Q: What does HSE06 give for the point defect Cr(Al) in corundum (alumina) (charge +2, spin 1/2, about C1 symmetry, nucleus: Al with 6 O at 1.82 to 2.05 Å, 2.84 Å from the atom with the most spin) (remark: the isotropic part lacks core polarization)?
A: The smallest-magnitude principal value of the ²⁷Al hyperfine tensor is 13.4 MHz, the principal ²⁷Al hyperfine coupling of second-largest magnitude is 13.5 MHz and the aluminum-27 A-tensor principal value with the largest magnitude is 18.4 MHz.

Q: What does HSE06 give for a nearest-neighbor Ca(Al)–Zn(Al) pair in AlN (aluminum nitride) (charge 0, spin 1, about C1 symmetry, nucleus: Al with 4 N at 1.86 to 1.90 Å, 1.9 Å from the atom with the most spin, the lower in isotropic coupling's size of 2 such) (remark: the isotropic part lacks core polarization)?
A: The smallest-magnitude principal value of the ²⁷Al hyperfine tensor is -12.4 MHz, the principal ²⁷Al hyperfine coupling of second-largest magnitude is -13.7 MHz and the aluminum-27 A-tensor principal value with the largest magnitude is -14.0 MHz.